Computed values

ScRu, thin film exposing the (110) face, roughly 9 angstroms thick by PBE+SOC -> work function 3.98 eV
InAl₂GaO₆ in R3, no. 146 by r2SCAN -> shear modulus (Hill average) 116.1 GPa, Young's modulus (Hill average) 295.9 GPa, elastic constant C11 420.9 GPa, elastic constant C12 172.1 GPa, elastic constant C13 112.4 GPa, elastic constant C33 347.6 GPa
SrCuSb in P6₃/mmc, no. 194, neutral point defect Sr_Sb, 24-atom supercell, referenced to the pure elements by SevenNet-l3i5 (machine-learned potential) -> formation energy 3.54 eV
CoNi2Al3 in P-3m1, Zn substituting for Al (next to 2 Co and 6 Ni), 1 in 18 by PBEsol -> substitution energy 0.84 eV
Rh₃Si₂ in P3̄m1, no. 164, point defect Co_Rh (12-fold site), 1 out of 18 by r2SCAN+rVV10 -> density of states within about 0.4 eV of the Fermi level 0.232 states/eV per atom
silver (Ag) in R3̄m, no. 166, (0001) face, 4.9 Å slab by SCC-DFTB (tight binding) -> surface energy 1.04 J/m² [measured: Ag (Fm-3m): mean surface energy 1.14 J/m² (crystal-vapour)]
In₃P₂As in I4̄m2, no. 119, neutral point defect v_As, 30-atom supercell by PBEsol (remark: doubtful: the moment doesn't fit the electron count, so bands are partly filled on this k-mesh) -> net spin moment of the cell 0.731 μB, largest spin moment on one atom 0.042 μB
CaAg in Cmcm, (010) surface, 5.7 Å film by PBE (remark: doubtful) -> surface energy 0.50 J/m²
MnFe₃Co₂Ni₁₀ in P4mm, no. 99, intermediate defect pair by PBEsol (remark: doubtful: the cells may differ in a second way, such as a distortion that only some of them made, so their differences needn't come from the stated change) -> interaction energy of the pair (negative for attraction) -0.124 eV
Bi2Sb2SeSTe4, sheet by PBEsol (remark: doubtful) -> ionization potential 5.82 eV
WMoS₂Te₂ in P6̄m2, no. 187, neutral point defect v_Te, 24-atom supercell, referenced to the pure elements by LDA (remark: doubtful: it includes the strain energy of another functional's geometry) -> formation energy 2.00 eV
Pd3Li3Al2 in Pmm2, neutral Al vacancy (site 1 of 2), 32-atom cell by PBE -> density of states within about 0.4 eV of the Fermi level 0.378 states/eV per atom
Ta₂NbN₃ in P3, no. 143, point defect Sb_Ta (site 4 of 4), Sb doping level: 8.33% by optB88-vdW -> density of states within about 0.4 eV of the Fermi level 0.140 states/eV per atom
ordered SiAs₀.₅P₀.₅, ultrathin sheet by HSE03 -> computed widest gap near the Fermi level 2.341 eV, computed gap between filled and empty levels 2.341 eV
PtNiSi(110) in F4̄3m, no. 216, 9.7 Å slab by PBEsol -> surface energy 1.74 J/m²
marcasite-type iron diselenide(100) in Pnnm, no. 58, 16.5 Å slab by LDA -> computed band gap 0.00 eV [measured: bulk FeSe2 (Pnnm): band gap 0.9 eV]